formula	space group	functional	result
Y6NiBr10	P-1	r2SCAN + spin-orbit coupling	valence spin splitting 0.00 meV; valence spin splitting coefficient α 0.00 eV Å; conduction spin splitting 0.00 meV; conduction spin splitting coefficient α 0.00 eV Å
Ag3Cd2PuO6	C2/m	r2SCAN+U	electrons per atom (filled shells, Ag 4d) 9.7; band centre from the valence band top (filled shells, Ag 4d) -2.89 eV; electrons per atom (filled shells, Cd 4d) 9.9; band centre from the valence band top (filled shells, Cd 4d) -7.10 eV; electrons per atom (filled shells, Pu 6d) 1.6; band centre from the valence band top (filled shells, Pu 6d) -4.18 eV
La2BiNiO6	P21/c	hybrid DFT (HSE06)	calculated band gap 0.39 eV
C6H6LaNO8S	P-1	r2SCAN+rVV10	field gradient Vzz (N) 4.13 ×10²¹ V/m²; field gradient's asymmetry (N) 0.05; quadrupole coupling size (N) 2.04 MHz; highest NQR line (N) 1.56 MHz; field gradient Vzz (La) -7.24 ×10²¹ V/m²; field gradient's asymmetry (La) 0.22
Pd7ZnBi2As2	C2/m	DFT (r2SCAN)	states at Fermi level with spin-orbit coupling 0.42 per eV per atom
YNiSi3	Cmmm	DFT (r2SCAN)	mean Bader charge (Y) 1.66 e; mean Bader charge (Ni) -1.01 e; mean Bader charge (Si) -0.22 e
Sr8PdN4	R-3m	r2SCAN+rVV10	shear modulus 17.1 GPa; Young's modulus 44.0 GPa; Poisson ratio 0.29; density 4.00 g/cm³; hydrostatic bulk modulus 33.6 GPa; universal anisotropy index 1.8
ScTeSe4	C2/m	r2SCAN+rVV10	resistivity times mean free path along worst axis 46.4 ×10⁻¹⁶ Ω m²